DFT results

compound & system & theory & result \\
\hline
aqueous species Mn(C2O4)(OH)(H2O)3⁻ & octahedral, sextet, ligand bound by 2 carboxyl O; ligand, in any protonation state: oxalate & ωB97M-V/SMD//B3LYP-D4 with no outer waters & Mn partial atomic charge (IAO) 1.42 e; q_IAO(oxalate) -1.80 e; IAO charge per coordinated H2O (avg.) 0.06 e; sum of IAO atomic charges over the OH ligand -0.81 e; maximum hydrogen IAO charge 0.427 e; spin population ρs(Mn) 4.78 \\
[Mn(C4H5O6)(H2O)4]⁺ in aqueous solution & octahedral, sextet, ligand bound by 1 alcohol OH and 1 carboxyl O, protonated at alcohol O, carboxyl O and coordinated alcohol O; ligand, in any protonation state: L-tartrate & ωB97M-V/SMD//B3LYP-D4 with no outer waters & Mn partial atomic charge (IAO) 1.46 e; total IAO partial charge on L-tartrate -0.73 e; IAO charge per coordinated H2O (avg.) 0.07 e; maximum hydrogen IAO charge 0.436 e; spin population ρs(Mn) 4.80 \\